Calculated properties

ordered Ba0.5Ca0.5HPO4 [P21/c] was studied in DFT (r2SCAN), where its E(VB) − E(VB−1) equals 0.00 eV. Within DFT (r2SCAN), CdSeO3 (cadmium selenite) [P21/c] is found to have an effective mass of electrons of 1.20 mₑ.